Computed values

RPBE//r2SCAN+rVV10 run on otherwise H-passivated C(111) diamond surface, reaction SiH2(g) → SiH2* (addition to dangling bonds; the Si atom bridges the two sites) at two neighbouring top atoms (bare C and bare C), 0.88 nm² surface cell (remark: not checked against measurements; a structure isn't fully relaxed; its electronic state is in doubt) finished: reaction energy relative to the separated reactants = -3.46 eV
r2SCAN molecular dynamics run on α-quartz SiO2(0001) with 9.7 geminal silanols per nm², after 9.7 exchanges per nm² of OH for Cl, one impact of a neutral 50 eV Ar atom, incident along the normal, aimed at a point 0.1 Å from the highest Si atom, on a line that passes 1.31 Å from Cl 1.5 Å above the top and 0.10 Å from Si at the top, slab at 0 K, depths below the host's highest atom, negative above it (remark: one trajectory, not a mean) finished: nearest-neighbor distance of the projectile at t = 28.1 fs = 1.58 angstrom, nearest-neighbor distance of the projectile at t = 30.6 fs = 1.61 angstrom, nearest-neighbor distance of the projectile at t = 51.4 fs = 1.99 angstrom, nearest-neighbor distance of the projectile at t = 96.8 fs = 3.67 angstrom, nearest-neighbor distance of the projectile at t = 119.3 fs = 3.65 angstrom, nearest-neighbor distance of the projectile at t = 166.5 fs = 3.99 angstrom
transition-state theory on HSE06-D3(BJ)//r2SCAN+rVV10 with a ωB97M-V cluster correction run on β-Si₃N₄(0001) with respective NH₂ and NH surface densities of 6.0 and 6.0 nm⁻², reaction N-SiH2(NHtBu)* + NH2 → N-SiH(NHtBu)* + NH3 (hydrogen abstraction by a radical; following N-H* + SiH2(NHtBu)2 → N-SiH2(NHtBu)* + tBuNH2; the grafted Si is bonded to one NH of the surface), 1.50 nm² supercell (remark: not checked against measurements) finished: log10 surface reaction rate constant (s⁻¹, from the adsorbed state, 300 °C) = 10.4, log10 surface reaction rate constant (s⁻¹, from the adsorbed state, 400 °C) = 10.6
r2SCAN-D4//ωB97X-D3(BJ) run on the reactant complex of the gas-phase oxidative addition IrH(PF3)3 + CH3OH → IrH2(CH3O)(PF3)3, singlet (remark: not checked against measurements; strong spin-orbit coupling is left out) finished: H − H(separated reactants) at 298 K = -39.5 kJ mol⁻¹
HSE06 on r2SCAN geometries run on amorphous ternary oxide containing gallium and zinc in a mole ratio of 1 to 1, Zn atom (bonded to 5 O at 1.98 to 2.35 Å), defect-free, melt-quenched sample 5 (remark: such values missed their lab check; a learned potential made the glass) finished: ⁶⁷Zn quadrupolar coupling constant C_Q = -23.5 MHz
r2SCAN ΔSCF on r2SCAN+rVV10 geometries run on fluorinated m-HfO₂(001) with 7.6 bridging F/nm², surface Hf atom (bonded to 4 O and 2 F, and to O of the adsorbate; 1.0 Å below the adsorbate-free surface's top heavy atom) beside intact adsorbed RuO4, adsorbed at a surface density of 0.95 × 10¹⁴ per cm² (remark: its lab check passed, but had no case like this; one of several forms of this termination; the surface is metastable, as it has a lower form; less sure for a transition metal in a compound) finished: Hf 4f7/2 CLS relative to the substrate component = 0.14 eV, initial-state Hf 4f7/2 chemical shift referenced to the substrate signal = -0.11 eV, final-state component of the Hf 4f7/2 CLS (referenced to the substrate line) = 0.25 eV
BEEF-vdW on rev-vdW-DF2 geometries run on clean Co(0001) single-crystal surface, ordered monolayer of the phosphonic acid C12H11O3P (R-PO(OH)2 → RPO3H* + ½ H2, R = biphenyl-4-yl), 3.81 × 10¹⁴ molecules/cm², 2 per cell (remark: this kind of calculation missed its lab check; such changes were mostly too negative) finished: work function shift relative to the uncoated surface = -2.16 eV
rev-vdW-DF2 run on atomic N on NH-precovered Ru(101̄5) (8.9 NH/nm²), surface cell area 1.35 nm² (remark: the layer rearranges into a higher form than its reference, and a lower one may exist) finished: total net Bader charge summed over the adsorbate atoms = -0.87 e, work function change upon adsorption, ΔΦ = 0.06 eV, highest harmonic vibrational frequency of the adsorbate = 550 cm⁻¹
HSE06 ΔSCF run on amorphous HfO2 on amorphous In2O3, O atom (bonded to 2 In at 2.06 to 2.10 Å and 1 Hf at 2.17 Å; 4.1 Å from the defect's centre; 1.4 Å into the amorphous In2O3 from the interface) at Al on In's site with added H (charge +1; 1.0 Å into the amorphous HfO2 from the interface) in a stack (remark: atoms' shifts narrowly missed their lab check; one small model of the interface) finished: O 1s binding energy shift relative to the average inside the defect-free amorphous In₂O₃ = 0.01 eV
DFT-HSE06 run on monoclinic ZrO₂ (P2₁/c, monoclinic), substitutional Bi impurity at the Zr site (Bi_Zr), total magnetic moment 1 μB for q = 0 and 0 μB for q = -1 (remark: one charge is never the lowest (negative U); such values missed their lab check) finished: free-to-bound emission linewidth at 0 K (electron capture in charge state 0) = 0.59 eV
DFT-r2SCAN run on A1 (fcc) Cu as an ideal crystal, 0 K tensile loading normal to (320), laterally clamped and unsheared, slip excluded by the minimal cell, tension-positive convention finished: σ_n at ε = 0% = 0.0 GPa, σ_n at ε = 3% = 6.2 GPa, σ_n at ε = 6% = 11.0 GPa, σ_n at ε = 9% = 14.7 GPa, σ_n at ε = 12% = 17.1 GPa, σ_n at ε = 15% = 18.7 GPa
HSE06 on r2SCAN geometries run on amorphous In-Zn oxide (In:Zn = 2:1), In atom (bonded to 5 O; 3.03 Å from the defect) at interstitial H (charge +1; as a hydroxyl; nearest metals In at 2.6 Å, In at 2.6 Å, In at 2.7 Å, Zn at 2.8 Å and Zn at 2.9 Å) (remark: such values missed their lab check, which had only other elements; a learned potential made the glass) finished: indium-115 quadrupolar coupling C_Q = 97 MHz